Calculated properties

Task: estimate the r2SCAN result for the neutral carbon vacancy (site 1 of 3) in germanium carbide (GeC) (Imm2) (30-atom cell, Ge-rich).
Answer: E_f 0.8 eV

Task: estimate the PBEsol result for TaWN2 (Imm2).
Answer: volume 10 Å3/atom

Q: What does PBEsol give for Sc2Ta2AlGa3Si4 (C2) (remark: doubtful: it includes the strain energy of another functional's geometry)?
A: The ΔE_mix vs. C2 ScTaGa2Si2 and C2 ScTaAl2Si2 is 0.569 meV atom⁻¹.

Task: estimate the PBEsol result for a (110) slab of blue gold (AuIn2) (4.6 Å film).
Answer: mean nearest-neighbor separation 2.825 Å, film thickness measured between the outermost atomic centers 2.461 Å and separation of the closest pair of atoms 2.825 Å

Q: What does PBE+rVV10L give for the (110) surface of L10 MnGa (P4/mmm) (9.6 Å film) (remark: doubtful: it includes the strain energy of another functional's geometry)?
A: The surface formation energy is 1.7 J m⁻².

Task: estimate the PBE result for the neutral molybdenum vacancy in NbMo2SnS8 (P-6m2) (36-atom cell, from the pure elements) (remark: doubtful: it includes the strain energy of another functional's geometry).
Answer: E_f 6.0 eV

Q: What does PBEsol give for the (110) surface of zinc-blende ScN (F-43m) (10.3 Å film)?
A: The electron affinity is 2.0 eV.

Task: estimate the PBE+D3(BJ) result for a nanosheet of TiSnS2Se2 (Cm) (3 layers).
Answer: mean nearest-neighbor separation 2.505 Å, thickness between the outermost atoms 14.83 Å and mean interlayer spacing ⟨d⟩ 5.904 Å

Task: estimate the HSE06 result for a (110) slab of beta-silicon carbide (13.9 Å film, hydrogen-capped).
Answer: calculated band-gap energy 2.6 eV
As measured, bulk SiC (3C, F-43m) has a band gap of 2.2 eV (bulk).

Q: What does PBE0@PBE give for a (001) slab of scheelite-type silver perrhenate (5.8 Å film)?
A: The calculated band-gap energy is 4.5 eV.

Task: estimate the GFN1-xTB (tight binding) result for In2PAs (P-4m2).
Answer: volume 27 Å3/atom

Q: What does rSCAN give for a (11-20) slab of lonsdaleite germanium (4.0 Å film, hydrogen-capped)?
A: The electron affinity is 2.6 eV.